Simulation summary

Ga3Ni2Ca3 [No. 12], (010) face, 10.2-Å-thick slab by HSEsol => work function Φ 3.5 eV
ZrAuInTe3, (010)-oriented film, approximately 8 Å thick, indexed in the ordered unit cell, with Tl on the outermost In sites by PBEsol => work function Φ 3.8 eV
Ga2AgLa8 [No. 12], (010) face, 7.7-Å-thick slab by PBEsol => work function Φ 3.1 eV
TiF [R-3m], sheet, 2 layers by HISS => work function Φ 3.8 eV